Computed values

the gas-phase reaction Hf(NEt2)(OMe)3 → Hf(NHEt)(OMe)3 + C2H4; transition-state theory on CCSD(T)//PBE0-D3(BJ) (remark: not checked against measurements); log10 of the high-pressure rate constant in s⁻¹ (200 °C) -17.4; log10 of the high-pressure rate constant in s⁻¹ (300 °C) -12.0; log10 of the high-pressure rate constant in s⁻¹ (400 °C) -8.2
gas-phase reaction SiH3(NHtBu) → SiH3(NH2) + Me2C=CH2; transition-state theory on r2SCAN-D4//PBE0-D3(BJ) (remark: not checked against measurements); log10 of the high-pressure rate constant in s⁻¹ (200 °C) -15.6; log10 of the high-pressure rate constant in s⁻¹ (300 °C) -10.4; log10 of the high-pressure rate constant in s⁻¹ (400 °C) -6.8
gas-phase reaction ZnMe(nBu) → ZnHMe + C4H8, C4H8: 1-butene; transition-state theory on CCSD(T)//PBE0-D3(BJ) (remark: not checked against measurements); log10 of the high-pressure rate constant in s⁻¹ (200 °C) -7.4; log10 of the high-pressure rate constant in s⁻¹ (300 °C) -3.9; log10 of the high-pressure rate constant in s⁻¹ (400 °C) -1.3
the gas-phase reaction TeH(nPr) → TeH2 + propene; transition-state theory on ωB97M(2)//PBE0-D3(BJ) (remark: not checked against measurements); log10 of the high-pressure rate constant in s⁻¹ (200 °C) -11.0; log10 of the high-pressure rate constant in s⁻¹ (300 °C) -6.5; log10 of the high-pressure rate constant in s⁻¹ (400 °C) -3.4
gas-phase reaction AsH2(OEt) → AsH + EtOH; transition-state theory on CCSD(T)//PBE0-D3(BJ) (remark: not checked against measurements; the products need a change of spin); log10 of the high-pressure rate constant in s⁻¹ (200 °C) -9.7; log10 of the high-pressure rate constant in s⁻¹ (300 °C) -5.6; log10 of the high-pressure rate constant in s⁻¹ (400 °C) -2.7
gas-phase reaction SeH(NEtMe) → SeH(NHMe) + C2H4; transition-state theory on CCSD(T)//PBE0-D3(BJ) (remark: not checked against measurements); log10 of the high-pressure rate constant in s⁻¹ (200 °C) -16.5; log10 of the high-pressure rate constant in s⁻¹ (300 °C) -11.2; log10 of the high-pressure rate constant in s⁻¹ (400 °C) -7.5
the gas-phase reaction InH2(OiPr) → InH2(OH) + propene; transition-state theory on PBE0-D3(BJ) (remark: not checked against measurements); log10 of the high-pressure rate constant in s⁻¹ (200 °C) -13.5; log10 of the high-pressure rate constant in s⁻¹ (300 °C) -8.8; log10 of the high-pressure rate constant in s⁻¹ (400 °C) -5.4
gas-phase reaction TeH(tBu) → Te + isobutane; transition-state theory on CCSD(T)//PBE0-D3(BJ) (remark: not checked against measurements; the products need a change of spin); log10 of the high-pressure rate constant in s⁻¹ (200 °C) -4.7; log10 of the high-pressure rate constant in s⁻¹ (300 °C) -1.6; log10 of the high-pressure rate constant in s⁻¹ (400 °C) 0.6
gas-phase reaction SnH3(SMe) → SnH2 + MeSH; transition-state theory on PBE0-D3(BJ) (remark: not checked against measurements); log10 of the high-pressure rate constant in s⁻¹ (200 °C) -4.9; log10 of the high-pressure rate constant in s⁻¹ (300 °C) -1.7; log10 of the high-pressure rate constant in s⁻¹ (400 °C) 0.6
gas-phase reaction SbH2Et → SbH + C2H6; transition-state theory on CCSD(T)//PBE0-D3(BJ) (remark: not checked against measurements; the products need a change of spin); log10 of the high-pressure rate constant in s⁻¹ (200 °C) -6.3; log10 of the high-pressure rate constant in s⁻¹ (300 °C) -2.8; log10 of the high-pressure rate constant in s⁻¹ (400 °C) -0.3
gas-phase reaction AlMe2(NHEt) → AlHMe2 + HN=CHMe; transition-state theory on PBE0-D3(BJ) (remark: not checked against measurements; the saddle lies below the separated products); log10 of the high-pressure rate constant in s⁻¹ (200 °C) -3.1; log10 of the high-pressure rate constant in s⁻¹ (300 °C) -0.3; log10 of the high-pressure rate constant in s⁻¹ (400 °C) 1.7
gas-phase reaction SnH3(SH) → SnH2 + H2S; transition-state theory on r2SCAN-D4//PBE0-D3(BJ) (remark: not checked against measurements); log10 of the high-pressure rate constant in s⁻¹ (200 °C) -4.6; log10 of the high-pressure rate constant in s⁻¹ (300 °C) -1.4; log10 of the high-pressure rate constant in s⁻¹ (400 °C) 0.8